PdTa gate electrode on a-Al₂O₃ | r²SCAN (remark: a learned potential made the glass; this method failed a lab check: effective work function on HfO₂) | WF_eff 4.28 eV
orthorhombic ScGe₂(010) grown on cubic Cu(100) | r²SCAN+rVV10 | work of interfacial separation 2.98 J/m^2 | shortest interfacial contact distance 2.40 Å | CPD 0.574 eV
tetragonal Ag₂BaGeS₄(001) deposited on cubic KCl(100) | r²SCAN+rVV10 with HSE06 band edges | hole barrier from the film into the substrate 2.77 eV | electron barrier from the substrate into the film -2.19 eV
orthorhombic Sc₄C₂S (Cmcm, no. 63) | r²SCAN | average volume per atom 15.5 Å³ per atom
Ta2Te3 (C2/m) | r²SCAN+rVV10 | formation energy per atom -0.42 eV atom⁻¹
orthorhombic Ti₂GaGe₃ (Amm2, no. 38), (110) slab | r²SCAN | E_vac − E_F 4.28 eV
GaAs0.4375P0.5625/In0.125Al0.0625Ga0.8125As on GaAs(001) | HSE06 with spin–orbit coupling | electron barrier from the first layer into the second layer -0.337 eV | hole barrier from the first layer into the second layer -0.186 eV | theoretical E_g(first layer) 1.71 eV | theoretical E_g(second layer) 1.19 eV
rhombohedral InSe(0001) grown on hexagonal Ca₅P₃O₁₂F(112̄0) | r²SCAN+rVV10 | work of interfacial separation 0.274 J/m^2 | shortest interfacial contact distance 2.91 Å | interfacial dipole energy 0.211 eV
tetragonal K₂HgO₂(001) grown on cubic SrO(100) | r²SCAN+rVV10 | work of interfacial separation 0.262 J/m^2 | shortest interfacial contact distance 2.89 Å | interfacial dipole energy -0.551 eV
tetragonal La₂BiO₂(101) grown on cubic Au(110) | r²SCAN+rVV10 | work of interfacial separation 1.41 J/m^2 | shortest interfacial contact distance 2.70 Å | CPD -1.63 eV
GaN/a-Al₀.₅Ge₀.₅O₁.₅N₀.₁₇ interface | r²SCAN with hybrid band edges (remark: a learned potential made the glass) | hole barrier from the semiconductor into the insulator 1.07 eV
orthorhombic Bi₂MoO₆(100) grown on cubic ZnSe(110) | r²SCAN+rVV10 | work of interfacial separation 0.623 J/m^2 | shortest interfacial contact distance 1.98 Å | interfacial dipole energy -0.297 eV
Pb(111) on Al-ended LiAlO2(101) (γ-LiAlO2 structure) | r²SCAN+rVV10 with HSE06 band edges | Schottky barrier to the conduction band 2.79 eV
cubic Ta(100)/hexagonal BaAgP(101̄0) contact | r²SCAN+rVV10 with HSE06 band edges (remark: this method failed a lab check: a barrier's change between two metals on one substrate) | Schottky barrier to the conduction band 0.685 eV | Schottky barrier to the valence band 0.0503 eV
NiSi on InAlP2(001) | r²SCAN with HSE06 band edges (remark: this method failed a lab check: a barrier's change between two contacts on one III–V crystal; this method failed a lab check: a barrier's change between two nitrides or other such compounds on Si or Ge) | Schottky barrier to the conduction band 1.02 eV | Schottky barrier to the valence band 1.21 eV
WTeSe/MoS₂ bilayer | r²SCAN+rVV10 | E_bind 17.7 meV/Å² | vdW gap width 3.45 Å | interface dipole potential step -0.0410 eV
R-3c LaAlO3(11-20) on Pnma Na2S5(011) | r²SCAN+rVV10 | work of interfacial separation 0.350 J/m^2 | shortest interfacial contact distance 2.29 Å | interfacial dipole energy 0.417 eV
interface of In₀.₉₃₇₅Ga₀.₀₆₂₅As₀.₅P₀.₅ with In₀.₇₅Ga₀.₂₅As₀.₅P₀.₅ on a (001) InP substrate | HSE06 with spin–orbit coupling | electron barrier from the first layer into the second layer 0.0526 eV | hole barrier from the first layer into the second layer 0.0536 eV | theoretical E_g(first layer) 0.854 eV | theoretical E_g(second layer) 0.960 eV
interface of KSb₀.₂₅Nb₀.₇₅O₃ with BiScO₃ on a (001) BaTiO₃ substrate | a dielectric-dependent hybrid with spin–orbit coupling | hole barrier from the first layer into the second layer -0.612 eV | theoretical E_g(first layer) 3.18 eV | theoretical E_g(second layer) 3.52 eV
1L-PtS₂/Cu(100) | r²SCAN+rVV10 with HSE06 band edges (remark: this method failed a lab check: a barrier's change between two contacts, against spectra) | Schottky barrier to the conduction band 1.02 eV | Schottky barrier to the valence band 1.63 eV
Al2Hf5N3 (R-3m) | r²SCAN | magnetic moment 0.00 μB/atom
tetragonal YSi₂(001) grown on cubic VRh₃(100) | r²SCAN+rVV10 | work of interfacial separation 5.91 J/m^2 | shortest interfacial contact distance 2.32 Å | CPD -0.0408 eV
cubic BP(110) grown on tetragonal Si₃Ge(112) [diamond structure (110)] | r²SCAN+rVV10 | work of interfacial separation 2.63 J/m^2 | shortest interfacial contact distance 1.98 Å | interfacial dipole energy 0.586 eV
hexagonal C(0001)/rhombohedral AgScO₂(0001) contact | r²SCAN+rVV10 with HSE06 band edges (remark: this method failed a lab check: a barrier's change between two metals on one substrate) | Schottky barrier to the conduction band 2.93 eV | Schottky barrier to the valence band 0.588 eV